Calculations on a complex of substitutional carbon and substitutional gold in diamond cubic silicon (charge 0, Cs but nearly C3v symmetry, local vibrational mode: the highest of 2) with r2SCAN yield a harm. freq. of 665 cm-1, a harmonic wavenumber for a supercell of 64 lattice sites with single-k-point sampling of 670 cm-1, a harmonic wavenumber ν̃ with the defect's carbon-12 atom replaced by carbon-13 of 644 cm-1 and an ω_harm (²⁸Si → ³⁰Si at one Si 1.94 Å from defect C) of 662 cm-1.

With r2SCAN+rVV10, we obtain for the band of the O-H stretch of weakly hydrogen-bonded OH bonded to Si (the lower in wavenumber of 2 such; one mode per cell) at the reacting site after the step O-H* + HfBr4 → O-HfBr3* + HBr on α-cristobalite SiO2(101) with 4.9 single silanols per nm² (1.6 nm² cell) (remark: such values missed their lab check in r2SCAN+rVV10; the product may have lower forms) a harm. freq. of 3628 cm-1 and a harmonic wavenumber with deuterium substituted for hydrogen of 2643 cm-1.